compound  space group  method  shear modulus [GPa]  Young's modulus [GPa]  Poisson ratio  density [g/cm³]  hydrostatic bulk modulus [GPa]  universal anisotropy index
NbIr4Zn3  P4/mmm  r²SCAN  97.3  258  0.33  15.5  246  0.64
Mn2CoIn  Imm2, #44  r²SCAN  59.9  150  0.25  7.78  99.0  2.7